{"compound": "wurtzite ZnO(10-10) face after fluorination to 11.9 F atoms per nm²", "system": "surface Zn atom (bonded to 2 O and 2 F, and to F of the adsorbate; 2.7 Å below the adsorbate-free surface's top heavy atom) beside reacted ClF3 (split into ClF2 (on O and Zn) and F (on Zn)), adsorbate coverage of 0.75 per nm²", "method": "r2SCAN ΔSCF on r2SCAN+rVV10 geometries", "remark": "its lab check passed, but had no case like this; the surface is metastable, as it has a lower form; other products may be lower", "Zn 2p3/2 binding energy shift relative to the substrate peak [eV]": 0.97, "ΔBE_initial(Zn 2p3/2) vs. substrate peak [eV]": 0.37, "final-state contribution to the Zn 2p3/2 core-level shift relative to the substrate peak [eV]": 0.60}